{"formula": "RbNb(AsO4)2", "sg": "C2/m", "xc": "DFT-r2SCAN", "incompressibility [GPa]": 29}
{"formula": "RbGdSe₂", "sg": "R3̄m, no. 166", "xc": "r2SCAN+rVV10", "incompressibility [GPa]": 40}
{"formula": "Sr₂IrCu", "sg": "R3m, no. 160", "xc": "r2SCAN+rVV10", "incompressibility [GPa]": 32}
{"formula": "FePt₂Zn", "sg": "Pmmm, no. 47", "xc": "DFT-r2SCAN", "incompressibility [GPa]": 208}
{"formula": "AsSe2", "sg": "C2", "xc": "r2SCAN+rVV10", "incompressibility [GPa]": 19}
{"formula": "SrPdAuAs₂", "sg": "P4/nmm, no. 129", "xc": "DFT-r2SCAN", "incompressibility [GPa]": 89}
{"formula": "Sr₂Co(OH)₆", "sg": "P2₁/c, no. 14", "xc": "r2SCAN+U", "incompressibility [GPa]": 59}
{"formula": "C₁₄H₂₀CoSi₂", "sg": "P2₁, no. 4", "xc": "r2SCAN+rVV10", "incompressibility [GPa]": 10}